## BaBiO3 (Pm-3m)
DFT-r2SCAN results
bulk modulus B0: 122 GPa
measured: BaBiO3 (C2/m): bulk modulus 157 GPa (high-pressure X-ray diffraction)

## cubic YZr6NbN8 (Fm-3m)
DFT-PBEsol results
bulk modulus B0: 265 GPa

## rhombohedral BaPr3Cu4 (R-3m)
r²SCAN+rVV10 results
bulk modulus B0: 33 GPa

## tetragonal Li2BaGa2O2N2 (P4_2/m)
DFT (LDA) results
bulk modulus B0: 115 GPa

## LiInTe2 (Pmc21)
r²SCAN+rVV10 results
bulk modulus B0: 28 GPa

## cubic NbW3 (Fm-3m)
DFT-r2SCAN results
bulk modulus B0: 284 GPa

## monoclinic ErCl3 (C2/m)
r²SCAN+rVV10 results
bulk modulus B0: 12 GPa

## monoclinic Ba3LaZr2Ti2N8 (Cm)
r²SCAN+rVV10 results
bulk modulus B0: 125 GPa

## rhombohedral BaThP2 (R-3m)
DFT-r2SCAN results
bulk modulus B0: 67 GPa

## Pd2Au3 (C2/m)
DFT-r2SCAN results
bulk modulus B0: 166 GPa

## monoclinic P4O6Se (P2_1/c)
r²SCAN+rVV10 results
bulk modulus B0: 12 GPa

## monoclinic GeSi8As7 (P2/m)
DFT-r2SCAN results
bulk modulus B0: 22 GPa

## tetragonal Lu3Sc4MgIr8 (P4/mmm)
DFT-r2SCAN results
bulk modulus B0: 170 GPa

## La2BiV3O12 (P-1)
DFT-r2SCAN results
bulk modulus B0: 133 GPa

## rhombohedral La7Mo7O30 (R3)
r²SCAN+U results
bulk modulus B0: 104 GPa

## cubic NiIr3 (Pm-3m)
DFT-r2SCAN results
bulk modulus B0: 321 GPa

## 4H-AlN
DFT-r2SCAN results
bulk modulus B0: 211 GPa
measured: AlN (wurtzite, P63mc): bulk modulus 209.5 GPa (derived from measured elastic constants)

## triclinic Ba8AgP5 (P1)
r²SCAN+rVV10 results
bulk modulus B0: 34 GPa

## orthorhombic V3B4 (Immm)
DFT-r2SCAN results
bulk modulus B0: 292 GPa

## triclinic Zn5O8H8Br6 (P-1)
r²SCAN+rVV10 results
bulk modulus B0: 29 GPa

## Ti2NbWC4 (Cmmm)
DFT-r2SCAN results
bulk modulus B0: 312 GPa

## tetragonal BaNb7O9 (P4/mmm)
DFT-r2SCAN results
bulk modulus B0: 216 GPa

## Ti4NbN4 (I4/m)
DFT-PBEsol results
bulk modulus B0: 266 GPa

## rhombohedral BaCdPbP2 (R-3m)
DFT-r2SCAN results
bulk modulus B0: 40 GPa